First-principles data

| Compound | System | Theory | Remark | Result |
|---|---|---|---|---|
| bare rutile GeO2(110) | ordered monolayer of the thiol C10H5F17S (R-SH → RS* + H*, R = 1H,1H,2H,2H-perfluorodecyl, H* on a surface anion) | r²SCAN+rVV10 on rev-vdW-DF2 geometries | not checked against measurements; sensitive to the slab's thickness; a small difference, which magnifies errors | grafting energy per additional molecule between grafting densities of 2.24 and 2.80 nm⁻² (negative = favourable) -2.4 eV; grafting energy per additional molecule between grafting densities of 2.80 and 3.74 nm⁻² (negative = favourable) -1.4 eV |
| bare ZrN(100) surface | ordered monolayer of the carboxylic acid C13H26O2 (R-COOH → RCOO* + ½ H2, R = dodecyl) | rev-vdW-DF2 | not checked against measurements; a small difference, which magnifies errors | grafting energy per additional molecule between grafting densities of 3.18 and 3.82 nm⁻² (negative = favourable) -4.2 eV; grafting energy per additional molecule between grafting densities of 3.82 and 4.77 nm⁻² (negative = favourable) -3.7 eV |
| bare Cu2O(111) | ordered monolayer of the carboxylic acid C7HF5O2 (R-COOH → RCOO* + H*, R = pentafluorophenyl, H* on a surface anion) | optB88-vdW on rev-vdW-DF2 geometries | not checked against measurements; a non-stoichiometric surface may be more stable; a small difference, which magnifies errors; at one density or more, includes a rearrangement of the surface; at one density or more, protons moved, so the layer isn't quite the equation's product | grafting energy per additional molecule between grafting densities of 2.15 and 3.23 nm⁻² (negative = favourable) -2.7 eV |
| bare AlN(10-10) surface | ordered monolayer of the thiol C6H5F9S (R-SH → RS* + H*, R = 1H,1H,2H,2H-perfluorohexyl, H* on a surface anion) | r²SCAN+rVV10 on rev-vdW-DF2 geometries | not checked against measurements; a small difference, which magnifies errors | grafting energy per additional molecule between grafting densities of 2.16 and 2.59 nm⁻² (negative = favourable) -3.7 eV; grafting energy per additional molecule between grafting densities of 2.59 and 3.24 nm⁻² (negative = favourable) -3.7 eV |